DFT results

Formula  Symmetry  Functional  Mean interband ε2 from 800 to 2500 nm
tetragonal Zn₄Au₃Ir  P4/mmm  r2SCAN  43
monoclinic Sc₄SeS₄  C2/m  r2SCAN  5.2
Ni2MnGa  I4/mmm  r2SCAN  8.9
trigonal Zr₂Se₃  P-31c  r2SCAN  18
tetragonal InPdY₂  P4/mmm  r2SCAN  25
tetragonal CuPtPdNi  P4mm  r2SCAN  50
triclinic Nb₂TaTi₄Hf₂  P-1  r2SCAN  48
orthorhombic InPd₅Mg₂  Pbam  r2SCAN  35